DFT results

normal As-As bond with 2 extra H atoms near the Al2O3/In0.5Ga0.5As(001) interface with As termination, 1.2 Å into In0.5Ga0.5As from its As-terminated (001) underside, which forms interface 2 with Al2O3; HSE06 (remark: one site in one model); net spin magnetic moment in charge state 0 0.00 μB
V_Si near the SiO2/Si(111) interface, d = 4.0 Å into Si from interface 1, 4 bonded Si neighbours; HSE06 (remark: one site in one model); net spin magnetic moment in charge state -1 1 μB; d(Si–Si), shortest across the vacancy in the -1 charge state 2.79 Å; highest Hirshfeld atomic spin density, on Si, q = -1 0.26 μB
an O vacancy near the interface of amorphous La2O3 on amorphous SiO2, 1.5 Å into the amorphous La2O3 from interface 2, at a site bonded to 4 La; HSE06 (remark: one site in one model; the defect moves or rebonds away from this site); net spin magnetic moment in charge state -1 1 μB; d(La–La), shortest across the vacancy in the -1 charge state 3.91 Å; highest Hirshfeld atomic spin density, on La, q = -1 0.18 μB
regular Hf atom (as a self-trapping site) near the interface of HfO2/SiO2 on Si(001), 0.7 Å into the amorphous SiO2 from interface 2, the first interface of SiO2 with HfO2, at a site bonded to 5 O; HSE06 (remark: one site in one model); net spin magnetic moment in charge state 0 0.00 μB
a C vacancy near the interface of SiO2 on 4H-SiC(1-100), 3.8 Å into the 4H-SiC from interface 2, at a site bonded to 4 Si; HSE06 (remark: one site in one model); net spin magnetic moment in charge state +2 0.00 μB; d(Si–Si), shortest across the vacancy in the +2 charge state 3.24 Å
N_O point defect close to the interface of amorphous SiO2 on amorphous InGaZnO4, z = 5.5 Å into a-SiO2 (z = 0 at interface 1), bonding neighbors: 2 Si; HSE06 (remark: one site in one model); net spin magnetic moment in charge state 0 1 μB; nearest-neighbour distance of the N atom (N–Si), q = 0 1.691 Å; partial charge of the nitrogen atom from intrinsic atomic orbitals, charge state 0 -0.79 e; highest Hirshfeld atomic spin density, on N, q = 0 0.76 μB
V_O + 2H defect close to the interface of SiO2 on the polar faces of GaN, a-SiO2/GaN(0001) Ga-face, interface 1, 0.7 Å into the a-SiO2; HSE06 (remark: one site in one model); net spin magnetic moment in charge state +1 1 μB; highest Hirshfeld atomic spin density, on Ga, q = +1 0.52 μB
V_O with 2 added H near the a-Al2O3/a-SiO2 interface, 0.5 Å deep in a-SiO2, measured from interface 1; HSE06 (remark: one site in one model; the passivant doesn't stay bonded at the defect); net spin magnetic moment in charge state +4 0.00 μB